Computed values

| Crystal | Case | Functional | Remark | Adsorbate-induced shift of the vacuum level [eV] | Size of the Hirshfeld-partitioned spin moment on the adsorbed species [Bohr magnetons] |
|---|---|---|---|---|---|
| MoO2Cl2 adsorbed on the clean, buckled-dimer Si(100)-p(2×2) surface | molecularly adsorbed at 0.85 per nm² | r2SCAN+rVV10 | at best metastable, as a reacted form is lower in r2SCAN+rVV10 | -0.01 | 1.92 |